HP2-SiS2, Te-on-Si substitution (site 2 of 3), 1 out of 12 / DFT-r2SCAN / ΔE_sub 3.2 eV
monoclinic Mg2Sn2GeO8 (C2/m), Ga-on-Sn substitution, 1 out of 4 / AM05 (remark: doubtful: it includes the strain energy of another functional's geometry) / ΔE_sub 1.4 eV
tetragonal Ta3NbCo8 (P-4m2), Zr-on-Ta substitution (next to 12 Co and 4 Ta), 1 out of 6 / PET-OMat-S (machine-learned potential) / ΔE_sub -0.2 eV
infinite-layer SrCuO2, Te-on-Cu substitution, 1 out of 8 / r2SCAN+SOC / ΔE_sub 0.5 eV
La2Au3AgAl4 (C222), Sn substituting for Al (site 2 of 3), 1 in 12 / r2SCAN+SOC / ΔE_sub 0.4 eV
Sr3Mn2FeO9 (P3m1), Rb substituting for Sr (site 2 of 3), 1 in 9 / DFT (LDA) (remark: doubtful: it includes the strain energy of another functional's geometry) / ΔE_sub 4.8 eV
tetragonal Zr4FeCo (I422), Mo-on-Zr substitution, 1 out of 16 / DFT-PBEsol / ΔE_sub 0.8 eV
LiF2H (R-3m), O substituting for F, 1 in 16 / DFT (LDA) (remark: doubtful: it includes the strain energy of another functional's geometry) / ΔE_sub 4.1 eV